We ran SevenNet-0 (machine-learned potential) on monoclinic intermetallic HfMo<sub>2</sub>Cr [P2/m] (remark: doubtful: it relaxed to a cell whose proportions differ from the given one's by over 8%) and found that its lowest optical phonon frequency at Γ (imaginary shown as negative) is 78.26 cm⁻¹.
We ran AM05 on Hg6SSe4Te [P3m1] and found that its calculated bandgap is 0.00 eV.
We ran DFT (PBEsol) on hexagonal BCMn [P-6m2] and found that its total magnetic moment per atom is 1.18 μB per atom.
We ran PBE+U on rhombohedral B<sub>2</sub>CaMnO<sub>6</sub> [R-3] and found that its heat of formation is -2.73 eV/atom.